Calculated properties

PET-OMat-S (machine-learned potential) predicts that Co2CuAl (I4/mmm, no. 139) (remark: without LO-TO splitting) has a top zone-centre optical mode of 325 1/cm.

GGA-PBEsol predicts that Cu2GeS2Se (Imm2) (+0.5% biaxial strain in the (001) plane) (remark: without LO-TO splitting) has a top zone-centre optical mode of 373 1/cm.